{"formula": "reaction Ni(EtCp)2* → Ni(EtCp)* + (EtCp)* on Ni/Si-terminated NiSi(111) precovered with 2.6 N(CH3)2 per nm²", "case": "1.54 nm² of surface per periodic cell", "xc": "harmonic transition-state theory on RPBE//rev-vdW-DF2", "remark": "a lower path may have been missed; any barrier to entering the layer is left out; only an estimate, as no saddle converged; may be too fast, as any rise to the separated fragments isn't counted", "log10 of the unblocked reaction probability per gas-surface encounter at 300 °C (no blocking by the layer)": -26.4}
{"formula": "monoclinic HfO2", "sg": "P21/c", "case": "Mg on Hf's site next to a vacancy of O, on the O site with 3 Hf neighbours at a mean 2.08 Å, net spin 1 μB at charge +1 and 0 μB at charge 0", "xc": "DFT-r2SCAN", "remark": "one charge is never the lowest (negative U); this method missed its lab check", "donor level (+1/0) above E_v [eV]": 0.08, "donor level (+1/0) below E_c [eV]": 4.51}
{"formula": "Ni(111) with an adatom", "case": "reaction Ni* + 2 HCl(g) + 2 NH3(g) → NiCl2(NH3)2(g) + H2(g) at the added Ni atom (originally bonded to 3 Ni), 1.30 nm² cell", "xc": "RPBE//r²SCAN+rVV10", "remark": "not checked against measurements; another spin state is close in energy", "overall reaction energy per atom removed [eV]": -1.91}
{"formula": "MgO", "sg": "#225", "case": "nitrogen–vacancy complex (N(O)–V(Mg)), charge 0, spin 1/2, about Cs symmetry, nucleus: Mg with 5 O at 1.96 to 2.14 Å and 1 N at 2.10 Å, 2.1 Å from the atom with the most spin", "xc": "r²SCAN on HSE06 geometries", "remark": "this charge is never the stable one; the isotropic part lacks core polarization", "²⁵Mg Fermi contact term a_iso [MHz]": 4.44, "axial component b of the ²⁵Mg hyperfine tensor (A_∥ = A_iso + 2b) [MHz]": -1.27}
{"formula": "amorphous Ga-Zn-O with Ga:Zn = 1:1", "case": "Ga atom (bonded to 4 O; 3.63 Å from the defect) at an O vacancy (charge +2; the missing O was bonded to 1 Ga and 2 Zn; nearest metals Ga at 2.3 Å, Zn at 2.4 Å, Zn at 2.9 Å, Ga at 2.9 Å and Ga at 3.1 Å)", "xc": "DFT-r2SCAN", "remark": "not checked against measurements; a learned potential made the glass; without the cell's charged background, about 0.2 eV higher per unit of positive charge; with the core hole its sign may differ", "initial-state chemical shift of the Ga 1s binding energy from its mean in the defect-free film [eV]": 0.28, "initial-state chemical shift of the Ga 1s XPS binding energy from the same atom's defect-free value [eV]": 0.06}
{"formula": "a-In–Ga–Zn–O with cation ratio In:Ga:Zn = 2:1:3", "case": "O atom (bonded to 1 In, 1 Ga and 2 Zn; 3.01 Å from the defect) at an O vacancy holding one H (charge -1; as H on metal; the missing O was bonded to 1 In and 3 Zn; nearest metals In at 1.6 Å, Zn at 2.0 Å, Zn at 2.0 Å, Zn at 2.2 Å and Zn at 3.1 Å)", "xc": "LAK on r²SCAN geometries", "remark": "such values missed their lab check; a learned potential made the glass; it may ionize in a larger cell; metals trap two of the electrons, and in HSE06 such forms are almost never as stable as charge +1", "nuclear quadrupole coupling constant C_Q of ¹⁷O [MHz]": 1.98}
{"formula": "a-In–Ga–Zn–O with cation ratio In:Ga:Zn = 3:2:1", "case": "O atom (neighbours Ga at 1.84 Å (which has 4 O), In at 2.11 Å (6 O), In at 2.14 Å (5 O); 2.73 Å from the defect) at an O vacancy (charge 0; the missing O was bonded to 1 In and 2 Ga; nearest metals In at 1.7 Å, Ga at 1.8 Å, Ga at 2.6 Å, Ga at 3.1 Å and In at 3.8 Å)", "xc": "LAK on r²SCAN geometries", "remark": "such values missed their lab check; a learned potential made the glass; the sign means little, as η is near 1", "nuclear quadrupole coupling constant C_Q of ¹⁷O [MHz]": -3.40, "EFG tensor asymmetry": 0.94}
{"formula": "HBr adsorbed on Si-terminated tetragonal MoSi2(112) precovered with 6.5 Br per nm²", "case": "1.24 nm² cell", "xc": "rev-vdW-DF2", "remark": "this method missed its lab check on clean surfaces; the surface itself rearranges; the layer has a lower arrangement that the search missed", "adsorption energy, with more negative values meaning stronger binding [eV]": -0.23, "adsorption energy difference from the bare surface (positive if weaker) [eV]": 0.07}
{"formula": "w-AlN", "case": "platinum at the aluminum position, N↑ − N↓ equivalent to 2 μB at q = +1 and 3 μB at q = 0", "xc": "DD-r²SCAN", "remark": "such values missed their lab check", "emission FWHM at 0 K for electron capture in charge state +1 [eV]": 0.48, "emission FWHM at 0 K for hole capture in charge state 0 [eV]": 0.43}
{"formula": "H2 adsorbed on CHC-precovered Rh(111) with 4.0 CHC per nm²", "case": "1.01 nm² of surface per periodic cell", "xc": "rev-vdW-DF2", "remark": "the surface itself rearranges; an adsorbed state may be short-lived", "net adsorbate charge (Bader partitioning of the electron density) [e]": 0.02, "work function shift upon adsorption [eV]": -0.10, "maximum harmonic vibrational wavenumber of the adsorbate [cm^-1]": 2415}
{"formula": "Si–N bond cleavage by aqueous HF2⁻ in the silicon nitride cluster model SiF3-NHSi(NH2)3", "case": "3 extra explicit H2O, [etchant] = 1 M, associative alternative to the lowest pathway found", "xc": "PBE0-D3(BJ)/SMD//B3LYP-D4", "remark": "this method missed its lab check; ωB97M-V's Si-N barriers are far below those from measured etch rates", "Δ‡G at 25 °C (greatest increase from the reactants or any preceding local minimum) [kJ/mol]": 52.1}
{"formula": "α-cristobalite SiO2(101) with a single-silanol density of 4.9 nm⁻²", "case": "band of the bend of OH bonded to Si (mixed with the Si-O stretch of OH bonded to Si; motion of the slab's own bonds; the lower in wavenumber of 2 such; one mode per cell) at the reacting site before the step O-SiMe3* + BCl3 → O-BCl2* + SiMe3Cl (earlier: SiMe3(NMe2) binds at O-H and loses NMe2 as HNMe2), cell covering 1.6 square nanometres", "xc": "r²SCAN+rVV10", "participation of the named motion in the band [%]": 39}
{"formula": "Ge(100)-(2×1), with one H on each dimer atom, after adsorbing 1.6 HCl per nm²", "case": "1.28 nm² cell", "xc": "HSE06//r²SCAN+rVV10", "remark": "a rebuilt layer, which a real surface needn't reach; r2SCAN+rVV10 missed its lab check on level shifts", "valence-band maximum (VBM) of the upper half-slab on the absolute vacuum scale [eV]": -5.67, "E_CBM − E_vac for the slab's top half [eV]": -3.76}
{"formula": "ZrSiO4", "sg": "I41/amd", "case": "Y on Zr's site, charge 0, spin 1/2, about C1 symmetry, nucleus: Zr with 8 O at 2.06 to 2.31 Å, 2.13 Å from the atom with the most spin", "xc": "DFT-HSE06", "remark": "the defect's images may have set the spin's place; the isotropic part is numerically unsure by about 3 MHz; the isotropic part lacks core polarization", "smallest-magnitude principal value of the ⁹¹Zr hyperfine tensor [MHz]": 10.2, "⁹¹Zr hyperfine interaction tensor eigenvalue of second-largest magnitude [MHz]": 10.6, "largest-magnitude principal value of the ⁹¹Zr hyperfine tensor [MHz]": 12.0}
{"formula": "Si(111) surface with all other sites capped by H", "case": "band of the Si-Si stretch of SiH bonded to two Cl and Si (mixed with the symmetric Si-Cl stretch of Cl bonded to Si; motion of the slab's own bonds; one mode per cell) at the reacting site after the step SiH2Cl2(g) → SiHCl2* + H* (at two neighbouring top atoms (bare Si and bare Si)), cell covering 1.2 square nanometres", "xc": "rev-vdW-DF2", "remark": "the product may have lower forms; less sure, as it couples to atoms that were held", "harmonic frequency [cm^-1]": 416}
{"formula": "gaseous SbH(NEtMe)2", "case": "name: bis(ethylmethylamido)hydridoantimony", "xc": "ωB97M-V without VV10//ωB97X-D3(BJ)", "dipole moment μ [D]": 0.84}
{"formula": "SiBr2N(CH3)2* decomposition to SiBrN(CH3)2* + Br* on the Si termination of C49-TiSi2(021) in the a < c < b cell setting", "xc": "rev-vdW-DF2", "remark": "this method missed its lab check", "activation energy from the adsorbed reactant [eV]": 0.07}
{"formula": "SiC", "sg": "#186", "case": "substitutional Fe on the Si site at the C core of the basal 90° Shockley partial dislocation, 4H polytype, Burgers vector 1/3⟨1-100⟩, line along ⟨11-20⟩, glide plane (0001), core structure: glide set, with the double-period reconstruction, one defect per 12.3 Å of line", "xc": "DFT-r2SCAN", "remark": "this method missed its lab check in Si", "binding energy to the dislocation (positive = attractive) for a mid-gap Fermi level, charge state 0 at the core and -1 in the bulk [eV]": 0.85, "segregation energy to the dislocation for charge state 0, sign chosen so that positive means attraction [eV]": 1.31, "segregation energy to the dislocation for charge state -1, sign chosen so that positive means attraction [eV]": 0.77, "segregation energy to the dislocation for charge state -2, sign chosen so that positive means attraction [eV]": 0.93}
{"formula": "V_Ge near the pseudomorphic Ge/Si(001) interface", "case": "site with 4 bonded Ge neighbours, 3.6 Å into Ge from interface 1", "xc": "TASK", "remark": "one site in one model; the same calculation in HSE06 missed its lab check", "effective Hubbard correlation energy U of the defect at charge -1 [eV]": 0.27}
{"formula": "cubic diamond (C)", "case": "aluminum–beryllium complex (Al(C)–Be(C)), charge 0, spin 1/2, about Cs symmetry, nucleus: C with 4 C at 1.53 to 1.55 Å, 2.41 Å from the atom with the most spin", "xc": "DFT-HSE06", "smallest-magnitude principal value of the ¹³C hyperfine tensor [MHz]": 11.9, "principal ¹³C hyperfine coupling constant of intermediate magnitude [MHz]": 12.3, "largest-magnitude principal component of the carbon-13 HFC tensor [MHz]": 25.2, "core-polarization contribution to the ¹³C isotropic hyperfine coupling constant [MHz]": -4.52}
{"formula": "non-crystalline Hf0.5Zr0.5O2 layer over a non-crystalline SiO2 underlayer", "case": "Si atom (bonded to 4 O at 1.60 to 1.65 Å; 3.4 Å from the defect's centre; 2.3 Å into the amorphous SiO2 from the interface) at interstitial H (charge +1; 2.0 Å into the amorphous SiO2 from the interface) in a stack", "xc": "r²SCAN ΔSCF on HSE06 geometries", "remark": "atoms' shifts narrowly missed their lab check; one small model of the interface; the frozen core made Si's shifts 12% too large in test molecules; not converged with the cell's size", "Si 2p core-level shift (CLS) referenced to the same atom in the defect-free cell [eV]": 0.24}
{"formula": "reaction TiBr4* → TiBr3* + Br* on Al-terminated γ-TiAl(110) precovered with 3.7 CH3CH(CH2)CH3 per nm²", "case": "1.37 nm² of surface per periodic cell", "xc": "optB88-vdW//rev-vdW-DF2", "remark": "the same calculation in rev-vdW-DF2 missed its lab check on clean surfaces' barriers; the surface itself rearranges; the layer rearranges into a higher form than its reference, and a lower one may exist; may include a further rebuilding of the surface; getting through the layer probably has a higher barrier; no saddle, as the path falls straight to the products", "E_max of the proposed path vs. gas-phase reactant [eV]": -0.57}
{"formula": "reaction cyclo[C(C)CHCHCHCH]* → CHCHC(C)CHCH* on Si-terminated HfSi(210) (axes b < c < a)", "xc": "r²SCAN+rVV10//rev-vdW-DF2", "remark": "not checked against measurements", "energy change of the surface reaction, each species adsorbed on its own [eV]": 0.45}
{"formula": "monoclinic Ga2O3", "case": "chlorine–iron complex (Cl(O)–Fe(Ga)), minimum-energy configuration at every charge state", "xc": "DFT-HSE06", "remark": "the supercell may bias an open shell's anisotropy; not checked against measurements", "E_f(strained) − E_f(unstrained) for q = +1 at E_F = E_VBM, hydrostatic ΔV/V_0 = -1.5% [meV]": 193, "E_f(strained) − E_f(unstrained) for q = +1 at E_F = E_VBM, hydrostatic ΔV/V_0 = +1.5% [meV]": -189, "ΔE_form (-2% biaxial strain, (001) plane, q = +1, E_F at VBM) [meV]": 273, "ΔE_form (+2% biaxial strain, (001) plane, q = +1, E_F at VBM) [meV]": -150, "formation energy change ΔE_form at the VBM for defect charge +1 (uniaxial stress ∥ [100], -1% strain) [meV]": 15, "formation energy change ΔE_form at the VBM for defect charge +1 (uniaxial stress ∥ [100], +1% strain) [meV]": -14}
{"formula": "clean (10-10)-oriented GaN surface", "case": "surface Ga atom (bonded to 3 N, and to F of the adsorbate; 0.1 Å above the adsorbate-free surface's top heavy atom) beside reacted NF3 (split into N2 (with N from the slab, on Ga) and 3 × F (on Ga)), surface coverage 1.01 nm⁻²", "xc": "r²SCAN ΔSCF on r²SCAN+rVV10 geometries", "remark": "its lab check passed, but had no case like this; its calibration, in a metal, may not carry over; other products may be lower", "binding energy E_b of the gallium 2p3/2 level with respect to the vacuum level of the surface without adsorbates (calibrated to one measured line) [eV]": 1121.31}
{"formula": "monoclinic P21/c HfO2 with 12.5% cation-site La doping and 3.12% of O sites vacant for charge compensation", "case": "lattice-matched to the polar phase's (001) plane under 0% biaxial strain, own minimum-energy orientation, cation disorder from a single Hf28La4O62 SQS", "xc": "HSE06 on r²SCAN+rVV10 geometries", "remark": "not checked against measurements", "HOMO energy relative to the polar Pca2_1 film, anion-aligned [eV]": -0.02, "conduction band minimum relative to that of the polar Pca21 film (aligned at the anions) [eV]": -0.16}
{"formula": "tetragonal PbTiO3 with N replacing O at a head-to-tail 90° (101) domain wall", "case": "q = -1, defect site (0, 0.5, 0.5) in the nonpolar parent cell, 89 Å² of wall per defect", "xc": "r²SCAN+rVV10", "minimum bond length at N in the minimum-energy configuration at the domain wall [Å]": 1.82, "Bader partial charge of the nitrogen atom at its most favorable site at the domain wall [e]": -1.46, "minimum bond length at N in the domain where the defect is lowest in energy [Å]": 1.92, "Bader charge on N in the energetically favoured domain [e]": -1.50}
{"formula": "reaction Ni(CO)* → Ni* + CO* on Ni-terminated δ-Ni2Si(100) (axes b < a < c) precovered with 15.3 Si per nm²", "case": "1.05 nm² of surface per periodic cell", "xc": "harmonic transition-state theory on RPBE//rev-vdW-DF2", "remark": "the surface itself rearranges; the barrier may be far too high, as the path may not begin at the reactant's lowest pose", "log10 of the reverse rate constant in s⁻¹ at 300 °C, per site at unit coverages": 13.1}
{"formula": "a-In–Ga–Zn–O with cation ratio In:Ga:Zn = 2:3:1", "case": "O atom (bonded to 1 In and 2 Ga; 3.39 Å from the defect) at an O vacancy holding one H (charge -1; as H on metal; the missing O was bonded to 1 In and 2 Ga; nearest metals Ga at 1.7 Å, In at 1.8 Å, Ga at 2.1 Å, Ga at 3.0 Å and Ga at 3.5 Å)", "xc": "DFT-r2SCAN", "remark": "not checked against measurements; a learned potential made the glass; the structure isn't a minimum in HSE06; metals trap two of the electrons, and in HSE06 such forms are almost never as stable as charge +1; includes a lasting rearrangement of the glass; without the cell's charged background, about 0.2 eV higher per unit of positive charge; with the core hole its sign may differ", "initial-state chemical shift of the O 1s binding energy from its mean in the defect-free film [eV]": 0.26, "initial-state chemical shift of the O 1s XPS binding energy from the same atom's defect-free value [eV]": -0.07}
{"formula": "amorphous In-Ga-O with In:Ga = 1:2", "case": "Ga atom (bonded to 5 O; to 4 O without the defect; 3.45 Å from the defect) at an O vacancy holding two H (charge +2; as one H on metal and a hydroxyl; the missing O was bonded to 2 In and 1 Ga; nearest metals Ga at 1.9 Å, In at 2.3 Å, In at 2.4 Å, In at 3.4 Å and Ga at 3.5 Å)", "xc": "DFT-r2SCAN", "remark": "such values missed their lab check; a learned potential made the glass; includes a lasting rearrangement of the glass", "⁷¹Ga C_Q [MHz]": -12.1, "EFG tensor asymmetry": 0.70}
{"formula": "β-Si3N4(0001) (NH2: 6.0 nm⁻², NH: 6.0 nm⁻²)", "case": "etch step (*N)2(*NH)Si(OCH3) + HCl(g) → (*N)2SiCl(OCH3)···*NH2 (HCl adding across the Si-N back bond (to *NH)), computational cell spanning 1.50 nm² in the surface plane", "xc": "r²SCAN+rVV10", "energy of the highest occupied state of the initial slab, referenced to vacuum [eV]": -4.30, "lowest unoccupied level of the slab relative to the vacuum level before reaction [eV]": -0.53}
{"formula": "[Cr(C2H7NO)(C2H8NO)(OH)(H2O)2]³⁺ in aqueous solution", "case": "octahedral, quartet, ligand bound by 2 alcohol OH and 1 amine N, protonated at amine N and coordinated alcohol O ×2; ligand, in any protonation state: ethanolamine", "xc": "ωB97M-V/SMD//B3LYP-D4 with no outer waters", "IAO charge on Cr [e]": 1.52, "C2H8NO ligand group charge from intrinsic atomic orbital analysis [e]": 1.08, "C2H7NO ligand group charge from intrinsic atomic orbital analysis [e]": 0.48, "mean IAO fragment charge per aquo ligand [e]": 0.20, "IAO partial charge of the OH ligand [e]": -0.48, "IAO charge on the most positive H [e]": 0.449}